Relaxed structures from a DFT study of NO adsorbed on Mo(110) precovered with 1.7 PhEt per nm²

They can include metastable forms and reference structures, such as a clean host or a free molecule. Learned potentials proposed many of the starting structures, and made any amorphous part.

A slab (C24H30Mo100NO), relaxed in rev-vdW-DF2 with the first 50 atoms held:
156
Lattice="13.6343 0 0 -4.5448 12.8545 0 0 0 25" pbc="T T F"
Mo 0 0 6
Mo 2.727 0 6
Mo 5.454 0 6
Mo 8.181 0 6
Mo 10.907 0 6
Mo -0.909 2.571 6
Mo 1.818 2.571 6
Mo 4.545 2.571 6
Mo 7.272 2.571 6
Mo 9.998 2.571 6
Mo -1.818 5.142 6
Mo 0.909 5.142 6
Mo 3.636 5.142 6
Mo 6.363 5.142 6
Mo 9.089 5.142 6
Mo -2.727 7.713 6
Mo 0 7.713 6
Mo 2.727 7.713 6
Mo 5.454 7.713 6
Mo 8.181 7.713 6
Mo -3.636 10.284 6
Mo -0.909 10.284 6
Mo 1.818 10.284 6
Mo 4.545 10.284 6
Mo 7.272 10.284 6
Mo 0.909 1.286 8.226
Mo 3.636 1.286 8.226
Mo 6.363 1.286 8.226
Mo 9.089 1.286 8.226
Mo 11.816 1.286 8.226
Mo 0 3.856 8.226
Mo 2.727 3.856 8.226
Mo 5.454 3.856 8.226
Mo 8.181 3.856 8.226
Mo 10.907 3.856 8.226
Mo -0.909 6.427 8.226
Mo 1.818 6.427 8.226
Mo 4.545 6.427 8.226
Mo 7.272 6.427 8.226
Mo 9.999 6.427 8.226
Mo -1.818 8.998 8.226
Mo 0.909 8.998 8.226
Mo 3.636 8.998 8.226
Mo 6.363 8.998 8.226
Mo 9.089 8.998 8.226
Mo -2.727 11.569 8.226
Mo 0 11.569 8.226
Mo 2.727 11.569 8.226
Mo 5.454 11.569 8.226
Mo 8.181 11.569 8.226
Mo 13.614 0 10.448
Mo 1.812 2.578 10.434
Mo 9.095 5.175 10.44
Mo -0.012 7.708 10.438
Mo 5.458 7.692 10.448
Mo 8.172 7.73 10.436
Mo -3.636 10.305 10.449
Mo 1.811 10.284 10.429
Mo 0.889 12.815 10.392
Mo 8.161 0.018 10.458
Mo 10.889 0.015 10.469
Mo -0.905 2.56 10.459
Mo 4.541 2.578 10.479
Mo 7.268 2.582 10.453
Mo 9.984 2.58 10.463
Mo -1.796 5.13 10.455
Mo 0.932 5.141 10.462
Mo 3.642 5.149 10.456
Mo 6.365 5.126 10.482
Mo 2.71 7.717 10.467
Mo 10.895 7.733 10.474
Mo -0.913 10.256 10.46
Mo 4.547 10.284 10.473
Mo 7.281 10.292 10.456
Mo -1.821 12.85 10.473
Mo 6.304 1.246 12.579
Mo 3.656 1.28 12.575
Mo 11.782 1.326 12.598
Mo 8.222 3.866 12.636
Mo 10.86 3.885 12.587
Mo -0.918 6.447 12.566
Mo 1.791 6.431 12.589
Mo 4.533 6.426 12.579
Mo 10.033 6.393 12.596
Mo -1.831 9.011 12.6
Mo 3.655 8.973 12.576
Mo -2.751 11.573 12.564
Mo 5.43 11.623 12.579
Mo 8.153 11.58 12.588
Mo 0.876 1.295 12.677
Mo 9.117 1.289 12.693
Mo 2.721 3.84 12.713
Mo 5.461 3.917 12.677
Mo 7.283 6.514 12.667
Mo 0.912 9.011 12.693
Mo 6.31 9.048 12.746
Mo 9.086 9.005 12.688
Mo -0.033 11.594 12.737
Mo 2.682 11.553 12.674
Mo -0.024 3.878 12.751
N 7.518 2.181 13.853
O 7.03 3.506 14.283
C 2.507 2.092 14.588
C 8.82 7.241 14.574
C 2.478 9.795 14.578
H 3.401 1.477 14.848
C 1.464 4.306 14.832
H 9.692 6.593 14.838
C 9.045 8.675 14.847
H 3.366 9.171 14.839
C 7.855 9.507 14.781
C 0.025 9.981 14.777
C 1.224 1.435 14.86
C 0.047 2.251 14.877
C 2.682 3.526 14.882
C 0.144 3.698 14.929
C 7.523 6.631 14.866
C 6.387 7.492 14.902
C 6.518 8.933 14.928
C 1.195 9.126 14.857
C 2.632 11.222 14.876
C 0.131 11.432 14.93
C 1.451 12.018 14.929
H -0.913 9.542 15.136
H 7.963 10.544 15.135
H 12.742 1.803 15.221
H 1.535 5.338 15.192
H 5.429 7.07 15.23
H 6.089 0.202 15.259
H 1.203 0.447 15.326
H 7.464 5.616 15.265
H 3.557 11.602 15.313
H -0.661 4.261 15.409
H 5.747 9.524 15.427
H -0.677 11.966 15.438
H 4.746 3.478 15.5
H 2.032 7.281 15.523
H -2.579 8.466 15.526
H 0.258 7.353 15.629
H 3.961 5.056 15.669
H -3.22 10.121 15.657
C 3.802 3.97 15.799
C 1.182 7.938 15.79
C 10.158 9.054 15.797
C 3.5 3.658 17.272
C 1.297 8.349 17.265
C 9.797 8.784 17.264
H 3.357 2.577 17.424
H 9.557 7.721 17.419
H 2.221 8.921 17.443
H 2.582 4.167 17.602
H 0.448 8.982 17.562
H 8.92 9.375 17.568
H 4.327 3.985 17.921
H 1.311 7.465 17.921
H -3.001 9.045 17.931

A slab (C24H30Mo100NO), relaxed in rev-vdW-DF2 with the first 50 atoms held:
156
Lattice="13.6343 0 0 -4.5448 12.8545 0 0 0 25" pbc="T T F"
Mo 0 0 6
Mo 2.727 0 6
Mo 5.454 0 6
Mo 8.181 0 6
Mo 10.907 0 6
Mo -0.909 2.571 6
Mo 1.818 2.571 6
Mo 4.545 2.571 6
Mo 7.272 2.571 6
Mo 9.998 2.571 6
Mo -1.818 5.142 6
Mo 0.909 5.142 6
Mo 3.636 5.142 6
Mo 6.363 5.142 6
Mo 9.089 5.142 6
Mo -2.727 7.713 6
Mo 0 7.713 6
Mo 2.727 7.713 6
Mo 5.454 7.713 6
Mo 8.181 7.713 6
Mo -3.636 10.284 6
Mo -0.909 10.284 6
Mo 1.818 10.284 6
Mo 4.545 10.284 6
Mo 7.272 10.284 6
Mo 0.909 1.286 8.226
Mo 3.636 1.286 8.226
Mo 6.363 1.286 8.226
Mo 9.089 1.286 8.226
Mo 11.816 1.286 8.226
Mo 0 3.856 8.226
Mo 2.727 3.856 8.226
Mo 5.454 3.856 8.226
Mo 8.181 3.856 8.226
Mo 10.907 3.856 8.226
Mo -0.909 6.427 8.226
Mo 1.818 6.427 8.226
Mo 4.545 6.427 8.226
Mo 7.272 6.427 8.226
Mo 9.999 6.427 8.226
Mo -1.818 8.998 8.226
Mo 0.909 8.998 8.226
Mo 3.636 8.998 8.226
Mo 6.363 8.998 8.226
Mo 9.089 8.998 8.226
Mo -2.727 11.569 8.226
Mo 0 11.569 8.226
Mo 2.727 11.569 8.226
Mo 5.454 11.569 8.226
Mo 8.181 11.569 8.226
Mo 0.006 0.023 10.44
Mo 1.813 2.582 10.438
Mo 7.27 2.585 10.435
Mo 3.64 5.116 10.435
Mo 11.794 5.138 10.447
Mo -0.004 7.718 10.445
Mo 7.302 10.32 10.381
Mo 2.714 0.011 10.469
Mo 8.163 0.008 10.458
Mo 4.548 2.544 10.454
Mo -0.899 2.574 10.459
Mo 10.003 2.575 10.472
Mo 0.889 5.152 10.466
Mo 6.363 5.151 10.498
Mo 9.074 5.173 10.456
Mo 2.721 7.717 10.478
Mo 5.448 7.707 10.455
Mo 8.162 7.724 10.482
Mo 10.91 7.697 10.457
Mo -3.624 10.278 10.475
Mo -0.885 10.282 10.454
Mo 1.826 10.291 10.454
Mo 4.551 10.283 10.477
Mo 0.895 12.845 10.451
Mo 6.372 12.844 10.454
Mo 3.598 1.292 12.584
Mo 9.091 1.258 12.575
Mo -0.02 3.867 12.582
Mo 2.705 3.854 12.564
Mo 10.898 3.882 12.564
Mo 1.876 6.377 12.595
Mo 9.973 6.449 12.601
Mo 9.062 8.994 12.577
Mo 6.409 9.076 12.582
Mo -2.711 11.542 12.579
Mo 2.73 11.54 12.595
Mo -0.008 11.584 12.572
Mo 5.432 11.608 12.576
Mo 0.883 1.287 12.699
Mo 6.369 1.289 12.694
Mo 11.789 1.322 12.748
Mo 5.382 3.806 12.706
Mo 8.157 3.892 12.687
Mo -0.909 6.435 12.695
Mo 4.501 6.436 12.651
Mo 7.253 6.393 12.703
Mo 0.894 8.979 12.701
Mo 3.603 9.02 12.667
Mo 8.17 11.581 12.673
Mo -1.843 9.024 12.754
N 5.184 8.169 13.861
O 5.671 6.861 14.3
C 7.904 1.973 14.574
C 0.664 7.215 14.576
C -3.932 12.246 14.584
H 8.766 1.311 14.832
C 5.475 2.27 14.817
H 1.553 6.587 14.833
C -1.785 7.415 14.801
H -3.049 11.612 14.834
C 7.264 12.487 14.829
C 0.805 0.816 14.877
C 11.943 1.079 14.938
C 6.598 1.358 14.863
C -0.358 1.646 14.919
C 8.124 3.394 14.872
C 5.642 3.712 14.912
C 6.988 4.251 14.928
C -0.622 6.55 14.855
C 0.841 8.636 14.885
C -1.662 8.865 14.933
C -0.335 9.449 14.902
C 8.405 11.608 14.857
H 4.504 1.871 15.148
H 10.9 6.985 15.156
H 9.021 9.559 15.152
H -0.244 10.486 15.246
H 6.302 12.06 15.152
H -0.25 2.666 15.291
H 9.063 3.714 15.329
H 7.114 5.266 15.313
H 2.703 12.212 15.325
H 1.724 1.152 15.361
H 11.146 1.644 15.43
H 4.842 4.309 15.357
H 1.76 8.988 15.358
H 0.197 4.676 15.46
H -2.455 9.409 15.451
H 7.327 9.881 15.529
H -1.571 4.781 15.618
C 8.341 10.306 15.622
H 0.976 12.515 15.596
C 6.525 0.108 15.711
C -0.631 5.345 15.766
C 8.715 10.469 17.102
C 6.816 0.382 17.193
C -0.464 5.724 17.243
H 9.737 10.862 17.214
H 7.825 0.8 17.324
H 0.48 6.266 17.405
H 6.096 1.106 17.605
H -1.287 6.375 17.575
H 8.659 9.505 17.63
H 8.03 11.173 17.599
H 2.206 12.312 17.785
H -0.457 4.829 17.884

A slab (C24H30Mo100NO), relaxed in rev-vdW-DF2 with the first 50 atoms held:
156
Lattice="13.6343 0 0 -4.5448 12.8545 0 0 0 25" pbc="T T F"
Mo 0 0 6
Mo 2.727 0 6
Mo 5.454 0 6
Mo 8.181 0 6
Mo 10.907 0 6
Mo -0.909 2.571 6
Mo 1.818 2.571 6
Mo 4.545 2.571 6
Mo 7.272 2.571 6
Mo 9.998 2.571 6
Mo -1.818 5.142 6
Mo 0.909 5.142 6
Mo 3.636 5.142 6
Mo 6.363 5.142 6
Mo 9.089 5.142 6
Mo -2.727 7.713 6
Mo 0 7.713 6
Mo 2.727 7.713 6
Mo 5.454 7.713 6
Mo 8.181 7.713 6
Mo -3.636 10.284 6
Mo -0.909 10.284 6
Mo 1.818 10.284 6
Mo 4.545 10.284 6
Mo 7.272 10.284 6
Mo 0.909 1.286 8.226
Mo 3.636 1.286 8.226
Mo 6.363 1.286 8.226
Mo 9.089 1.286 8.226
Mo 11.816 1.286 8.226
Mo 0 3.856 8.226
Mo 2.727 3.856 8.226
Mo 5.454 3.856 8.226
Mo 8.181 3.856 8.226
Mo 10.907 3.856 8.226
Mo -0.909 6.427 8.226
Mo 1.818 6.427 8.226
Mo 4.545 6.427 8.226
Mo 7.272 6.427 8.226
Mo 9.999 6.427 8.226
Mo -1.818 8.998 8.226
Mo 0.909 8.998 8.226
Mo 3.636 8.998 8.226
Mo 6.363 8.998 8.226
Mo 9.089 8.998 8.226
Mo -2.727 11.569 8.226
Mo 0 11.569 8.226
Mo 2.727 11.569 8.226
Mo 5.454 11.569 8.226
Mo 8.181 11.569 8.226
Mo 8.185 0.003 10.438
Mo 4.53 2.557 10.431
Mo 9.999 2.57 10.44
Mo 12.723 2.569 10.441
Mo -1.803 5.127 10.45
Mo 0.906 5.147 10.436
Mo 2.733 7.711 10.447
Mo 8.184 7.743 10.408
Mo -3.636 10.283 10.442
Mo 1.817 10.28 10.44
Mo -1.821 12.851 10.427
Mo 10.91 0.01 10.46
Mo 1.799 2.577 10.464
Mo 7.265 2.583 10.486
Mo 3.639 5.132 10.472
Mo 6.362 5.137 10.462
Mo 9.078 5.16 10.472
Mo 0.007 7.72 10.46
Mo 5.474 7.708 10.467
Mo 10.898 7.711 10.464
Mo -0.927 10.298 10.462
Mo 4.525 10.294 10.456
Mo 7.27 10.282 10.463
Mo -4.526 12.843 10.463
Mo 0.919 12.843 10.464
Mo 0.911 1.278 12.538
Mo 10.011 6.397 12.537
Mo 0.91 9.041 12.549
Mo -0.008 11.573 12.537
Mo 3.61 1.263 12.563
Mo 6.32 1.296 12.626
Mo 11.856 1.305 12.552
Mo 2.739 3.838 12.638
Mo 8.261 3.849 12.625
Mo 10.897 3.859 12.561
Mo -0.915 6.423 12.65
Mo 4.519 6.484 12.552
Mo -1.81 8.997 12.639
Mo 3.633 8.983 12.569
Mo 6.321 8.979 12.559
Mo 5.457 11.569 12.648
Mo 8.169 11.573 12.637
Mo 9.092 1.305 12.717
Mo -0.003 3.849 12.73
Mo 5.436 3.851 12.743
Mo 1.819 6.444 12.713
Mo 7.233 6.42 12.675
Mo 9.055 8.964 12.713
Mo -2.728 11.567 12.741
Mo 2.724 11.563 12.724
N 6.992 4.849 13.912
O 5.923 4.285 14.649
C 6.725 0.127 14.745
C 7.553 1.332 14.762
C 1.531 3.839 14.753
C 2.367 5.037 14.767
C -0.506 5.238 14.777
C 0.323 6.44 14.786
C -3.066 8.946 14.778
C -2.226 10.139 14.771
C 8.546 10.369 14.784
C 4.204 11.565 14.771
C 9.388 11.561 14.771
C 5.04 12.762 14.786
C 8.98 1.209 14.931
C 0.092 3.925 14.935
C 1.754 6.332 14.93
C 9.141 9.066 14.931
C -2.808 11.459 14.947
C 2.765 11.665 14.931
H 5.695 0.235 15.103
H 7.092 2.264 15.106
H 1.992 2.914 15.117
H 3.401 4.937 15.114
H -1.532 5.333 15.15
H -0.129 7.369 15.148
H -2.621 8.009 15.126
H -1.201 10.03 15.14
H 7.516 10.474 15.134
H 4.65 10.635 15.14
H 8.939 12.492 15.136
H 6.067 12.661 15.15
H 9.53 2.008 15.43
H 2.309 7.128 15.426
H 8.58 8.268 15.418
H -0.246 1.893 15.521
H 0.98 10.63 15.508
H 2.082 0.623 15.577
H 11.95 2.917 15.583
H 2.449 9.65 15.584
H -1.023 12.458 15.584
C -0.601 2.901 15.806
C 2.047 10.658 15.801
C -2.101 12.463 15.829
C -0.363 3.137 17.303
C 2.175 10.97 17.297
C -2.304 12.189 17.324
H 0.711 3.092 17.541
H 1.749 11.959 17.528
H -0.734 4.126 17.609
H 3.23 10.977 17.609
H -1.924 11.192 17.596
H -3.372 12.224 17.589
H 2.769 0.08 17.937
H 12.756 2.376 17.909
H 1.644 10.22 17.904

A slab (C24H30Mo100NO), relaxed in rev-vdW-DF2 with the first 50 atoms held:
156
Lattice="13.6343 0 0 -4.5448 12.8545 0 0 0 25" pbc="T T F"
Mo 0 0 6
Mo 2.727 0 6
Mo 5.454 0 6
Mo 8.181 0 6
Mo 10.907 0 6
Mo -0.909 2.571 6
Mo 1.818 2.571 6
Mo 4.545 2.571 6
Mo 7.272 2.571 6
Mo 9.998 2.571 6
Mo -1.818 5.142 6
Mo 0.909 5.142 6
Mo 3.636 5.142 6
Mo 6.363 5.142 6
Mo 9.089 5.142 6
Mo -2.727 7.713 6
Mo 0 7.713 6
Mo 2.727 7.713 6
Mo 5.454 7.713 6
Mo 8.181 7.713 6
Mo -3.636 10.284 6
Mo -0.909 10.284 6
Mo 1.818 10.284 6
Mo 4.545 10.284 6
Mo 7.272 10.284 6
Mo 0.909 1.286 8.226
Mo 3.636 1.286 8.226
Mo 6.363 1.286 8.226
Mo 9.089 1.286 8.226
Mo 11.816 1.286 8.226
Mo 0 3.856 8.226
Mo 2.727 3.856 8.226
Mo 5.454 3.856 8.226
Mo 8.181 3.856 8.226
Mo 10.907 3.856 8.226
Mo -0.909 6.427 8.226
Mo 1.818 6.427 8.226
Mo 4.545 6.427 8.226
Mo 7.272 6.427 8.226
Mo 9.999 6.427 8.226
Mo -1.818 8.998 8.226
Mo 0.909 8.998 8.226
Mo 3.636 8.998 8.226
Mo 6.363 8.998 8.226
Mo 9.089 8.998 8.226
Mo -2.727 11.569 8.226
Mo 0 11.569 8.226
Mo 2.727 11.569 8.226
Mo 5.454 11.569 8.226
Mo 8.181 11.569 8.226
Mo 13.614 0 10.448
Mo 1.814 2.58 10.432
Mo 9.094 5.174 10.44
Mo -0.012 7.707 10.441
Mo 5.459 7.694 10.448
Mo 8.171 7.731 10.435
Mo -3.635 10.305 10.448
Mo 1.81 10.284 10.431
Mo 0.889 12.815 10.393
Mo 8.162 0.019 10.459
Mo 10.887 0.014 10.47
Mo 4.544 2.578 10.478
Mo 7.267 2.582 10.453
Mo 9.984 2.581 10.466
Mo 12.728 2.557 10.456
Mo -1.794 5.128 10.457
Mo 0.932 5.142 10.458
Mo 6.364 5.127 10.482
Mo 3.641 5.15 10.455
Mo 2.71 7.718 10.468
Mo 10.896 7.732 10.474
Mo -0.913 10.255 10.461
Mo 4.547 10.285 10.474
Mo 7.281 10.293 10.457
Mo -1.82 12.85 10.472
Mo 6.304 1.249 12.58
Mo 3.651 1.279 12.578
Mo 11.783 1.329 12.602
Mo 8.214 3.866 12.638
Mo 10.86 3.888 12.587
Mo -0.917 6.448 12.571
Mo 1.791 6.429 12.586
Mo 4.536 6.424 12.583
Mo 10.03 6.393 12.59
Mo -1.831 9.009 12.6
Mo 3.657 8.972 12.576
Mo -2.751 11.569 12.563
Mo 5.432 11.624 12.58
Mo 8.155 11.581 12.586
Mo 0.883 1.294 12.674
Mo 9.12 1.291 12.694
Mo 2.714 3.846 12.697
Mo 5.455 3.921 12.678
Mo 7.283 6.514 12.665
Mo 0.914 9.012 12.697
Mo 6.313 9.05 12.748
Mo 9.087 9.004 12.688
Mo -0.033 11.594 12.738
Mo 2.684 11.556 12.673
Mo -0.021 3.87 12.751
N 7.513 2.191 13.853
O 7.014 3.509 14.286
C 2.471 2.056 14.622
C 8.823 7.234 14.573
C 2.487 9.804 14.577
C 0.004 2.263 14.803
C 1.436 4.294 14.834
H 9.695 6.584 14.835
C 9.05 8.666 14.848
H 3.376 9.182 14.839
C 7.861 9.499 14.791
C 0.034 9.987 14.782
C 1.175 1.424 14.853
H 3.357 1.438 14.883
C 2.626 3.485 14.874
C 0.088 3.725 14.917
C 7.527 6.625 14.864
C 6.39 7.486 14.902
C 6.524 8.927 14.93
C 1.206 9.134 14.861
C 2.639 11.232 14.875
C 0.138 11.438 14.931
C 1.457 12.026 14.927
H 12.691 1.82 15.145
H -0.901 9.547 15.144
H 7.972 10.536 15.145
H 1.528 5.325 15.192
H 5.433 7.064 15.228
H 6.094 0.211 15.256
H 1.117 0.445 15.334
H 7.466 5.609 15.261
H 3.564 11.614 15.311
H 3.52 3.858 15.379
H 5.753 9.518 15.429
H -0.67 11.97 15.44
H 11.689 4.029 15.543
H -0.981 5.503 15.498
H 2.041 7.291 15.544
H -2.564 8.459 15.499
H 0.268 7.376 15.656
H -3.213 10.109 15.662
C -0.942 4.434 15.779
C 1.195 7.957 15.807
C 10.173 9.039 15.79
C -0.653 4.293 17.279
C 1.313 8.384 17.276
C 9.833 8.745 17.258
H 9.607 7.677 17.401
H 0.328 4.724 17.533
H 2.243 8.948 17.45
H -0.643 3.235 17.58
H 0.47 9.03 17.564
H 8.954 9.322 17.581
H -1.419 4.811 17.877
H 1.316 7.508 17.943
H -2.959 9.006 17.917

A slab (C24H30Mo100), relaxed in rev-vdW-DF2 with the first 50 atoms held:
154
Lattice="13.6343 0 0 -4.5448 12.8545 0 0 0 25" pbc="T T F"
Mo 0 0 6
Mo 2.727 0 6
Mo 5.454 0 6
Mo 8.181 0 6
Mo 10.907 0 6
Mo -0.909 2.571 6
Mo 1.818 2.571 6
Mo 4.545 2.571 6
Mo 7.272 2.571 6
Mo 9.998 2.571 6
Mo -1.818 5.142 6
Mo 0.909 5.142 6
Mo 3.636 5.142 6
Mo 6.363 5.142 6
Mo 9.089 5.142 6
Mo -2.727 7.713 6
Mo 0 7.713 6
Mo 2.727 7.713 6
Mo 5.454 7.713 6
Mo 8.181 7.713 6
Mo -3.636 10.284 6
Mo -0.909 10.284 6
Mo 1.818 10.284 6
Mo 4.545 10.284 6
Mo 7.272 10.284 6
Mo 0.909 1.286 8.226
Mo 3.636 1.286 8.226
Mo 6.363 1.286 8.226
Mo 9.089 1.286 8.226
Mo 11.816 1.286 8.226
Mo 0 3.856 8.226
Mo 2.727 3.856 8.226
Mo 5.454 3.856 8.226
Mo 8.181 3.856 8.226
Mo 10.907 3.856 8.226
Mo -0.909 6.427 8.226
Mo 1.818 6.427 8.226
Mo 4.545 6.427 8.226
Mo 7.272 6.427 8.226
Mo 9.999 6.427 8.226
Mo -1.818 8.998 8.226
Mo 0.909 8.998 8.226
Mo 3.636 8.998 8.226
Mo 6.363 8.998 8.226
Mo 9.089 8.998 8.226
Mo -2.727 11.569 8.226
Mo 0 11.569 8.226
Mo 2.727 11.569 8.226
Mo 5.454 11.569 8.226
Mo 8.181 11.569 8.226
Mo 8.176 0.008 10.434
Mo 1.812 2.575 10.435
Mo -0.014 7.713 10.441
Mo 8.173 7.718 10.442
Mo -3.634 10.299 10.446
Mo 1.809 10.287 10.44
Mo 9.073 12.851 10.446
Mo 10.898 0.007 10.466
Mo -0.903 2.557 10.457
Mo 4.534 2.584 10.462
Mo 7.264 2.573 10.461
Mo 9.992 2.578 10.452
Mo -1.796 5.13 10.459
Mo 0.926 5.146 10.458
Mo 6.351 5.135 10.451
Mo 3.632 5.161 10.45
Mo 9.081 5.153 10.463
Mo 2.705 7.721 10.472
Mo 5.461 7.695 10.453
Mo 10.893 7.727 10.472
Mo -0.905 10.269 10.458
Mo 4.549 10.28 10.472
Mo 7.286 10.285 10.454
Mo -1.812 12.85 10.476
Mo 0.926 12.847 10.453
Mo 3.66 1.283 12.584
Mo 6.35 1.304 12.588
Mo 9.082 1.293 12.591
Mo 11.791 1.314 12.592
Mo 8.18 3.846 12.589
Mo 5.463 3.862 12.583
Mo 10.863 3.866 12.599
Mo -0.927 6.447 12.576
Mo 1.787 6.439 12.587
Mo 4.528 6.431 12.58
Mo 10.034 6.386 12.602
Mo -1.834 9.01 12.588
Mo 3.661 8.987 12.577
Mo -2.753 11.564 12.562
Mo 5.446 11.611 12.569
Mo 8.166 11.579 12.585
Mo 0.889 1.298 12.678
Mo -0.031 3.875 12.742
Mo 2.705 3.857 12.684
Mo 7.268 6.449 12.688
Mo 0.911 9.023 12.709
Mo 6.327 9.035 12.745
Mo 9.074 8.99 12.692
Mo -0.04 11.585 12.749
Mo 2.711 11.585 12.687
C 2.473 2.072 14.623
C 8.841 7.221 14.583
C 2.548 9.87 14.59
C 0.01 2.28 14.822
C 1.437 4.312 14.822
H 9.718 6.58 14.845
H 3.436 9.245 14.844
C 7.86 9.473 14.824
C 0.103 10.07 14.839
C 1.178 1.443 14.862
H 3.362 1.457 14.883
C 2.626 3.502 14.864
C 0.09 3.742 14.916
C 7.549 6.601 14.877
C 6.4 7.45 14.89
C 9.052 8.654 14.861
C 6.527 8.894 14.931
C 1.263 9.204 14.872
C 2.712 11.294 14.88
C 0.213 11.519 14.934
C 1.539 12.11 14.881
H 6.181 0.299 15.206
H 12.696 1.836 15.159
H 1.53 5.346 15.173
H 5.445 7.023 15.222
H -0.831 9.642 15.215
H 7.961 10.511 15.175
H 1.12 0.456 15.327
H 7.504 5.606 15.325
H 3.641 11.674 15.308
H 3.526 3.883 15.35
H -2.525 8.498 15.404
H 5.747 9.477 15.428
H -0.585 12.067 15.441
H 11.692 4.062 15.543
H -0.97 5.53 15.485
H 2.083 7.341 15.524
H -3.212 10.126 15.617
H 0.317 7.454 15.682
C 10.21 9.049 15.748
C -0.936 4.461 15.774
C 1.257 8.02 15.813
C 9.958 8.73 17.228
C -0.646 4.333 17.275
C 1.421 8.436 17.282
H 9.772 7.655 17.371
H 2.362 8.987 17.433
H 0.34 4.758 17.524
H -0.643 3.277 17.587
H 0.594 9.092 17.597
H 9.079 9.277 17.604
H -2.808 9.01 17.845
H -1.405 4.862 17.87
H 1.43 7.557 17.945
